DFT results

cubic Mg4B6O13 (space group I-43m)
functional: r2SCAN
nearest-neighbour bond length d(B–O): 1.47 angstrom
nearest-neighbour bond length d(Mg–O): 1.96 angstrom